DFT results

compound; case; method; remark; stable charge with the Fermi level at the VBM of GaN [e]; stable charge with the Fermi level at the CBM of GaN [e]
N substituting for O near the SiO2/GaN interfaces on both polar faces; GaN(000-1)/a-SiO2, N face, interface 2, 2.6 Å into a-SiO2, site coordinated by 2 Si; HISS; "one site in one model; shallow levels aren't counted; includes a wider rearrangement of the stack; a more oxidized form may be more stable"; 3; -1